Computed values

cubic CoSi(110) grown on monoclinic As₂Se₃(010) | r2SCAN+rVV10 (remark: this method failed a lab check: work of separation) | separation work 0.82 J m-2
crystalline W₃Al in contact with a-ZrO₂, with 2 O/nm² at the interface | r²SCAN (remark: a learned potential made the glass) | work function of the separated electrode 4.926 eV | ideal work of separation with unrelaxed surfaces 3.695 J m-2
Si(100) contacted by Rh₂Si, with interfacial Ca | r2SCAN with HSE06 band edges (remark: this method failed its lab check) | Schottky barrier to the conduction band 0.58 eV | Schottky barrier to the valence band 0.54 eV
cubic MgAl₂O₄(100) grown on hexagonal WC(10-10) | r2SCAN+rVV10 (remark: this method missed its lab check) | out-of-plane static dielectric constant of the film 7.96